With PBE, we obtain for orthorhombic Ga3Pt5 in Pbam, No. 55 a heat of formation of -0.55 eV atom⁻¹.